First-principles data

HSE06+D3 run on ZnBeSi2N4 in I-4 finished: calculated band gap = 4.80 eV